Computed values

Formula & Symmetry & System & Theory & Remark & Surface energy per unit area [J/m²] \\
\hline
Ti2Pt2InBi intermetallic & I-42d & (110) surface, 8.8 Å thick film & rMS-RPBEl & doubtful: it includes the strain energy of another functional's geometry & 1.47 \\
(11-20) GeIO6Rb surface & P312 & 5.1 Å thick film & DFT (LDA) & doubtful: it includes the strain energy of another functional's geometry & 0.94 \\
Ni5Zn2As (nickel zinc arsenide) & I4/mmm & (100) surface, 7.2 Å thick film & DFT-r2SCAN & - & 1.75 \\
RhPt5 intermetallic & Cmmm & (100) surface, 3.9 Å thick film & DFT-r2SCAN & - & 2.15 \\